Simulation summary

With r2SCAN on r2SCAN+rVV10 geometries, we obtain for a Si atom (bonded to 2 C and 2 Cl) of intact adsorbed SiMe2Cl2 on bare Si(100) in the p(2×2) buckled-dimer reconstruction (surface concentration Γ = 0.85 nm⁻²) (remark: at best metastable, as a reacted form is lower) a ground-state partial charge on Si from Bader analysis of 2.81 e.